TiVI6 [#162], +0.5% uniaxial strain along [0001]; PBE; mean density of states in a window of roughly ±0.2 eV centred on EF 0.570 states/eV per atom; spin polarisation of the electronic states near the Fermi level 54.38 %; largest atomic spin magnetic moment 2.065 μ_B
TaPtTe4 [#10]; PBE; mean density of states in a window of roughly ±0.2 eV centred on EF 0.604 states/eV per atom